Calculated properties

With DFT-r2SCAN, we obtain for the (010) surface of TiNbB2 [Amm2] (9.8 Å film) a work function φ of 3.9 eV.
With DFT-PBEsol, we obtain for HfS2 [Pca21] a harmonic average of the effective mass of holes over crystal directions of 0.343 m0 and a highest Gamma-point phonon wavenumber of the calculated cell of 380.5 cm^-1.
Calculations on the (001) surface of delta′-Ti2N [I41/amd] (8.8 Å film) with DFT-PBE yield a calculated band gap of 0.0 eV.
With DFT-PBE, we obtain for As_{S} in Cd2TeS [#115] (site fraction 1/8) a cell length a of 4.448 Å, a c lattice constant of 6.299 Å, a mean distance between the dopant and its 4 nearest neighbours of 2.638 Å and an atomic volume change ΔΩ/Ω_0 of 0.542 %.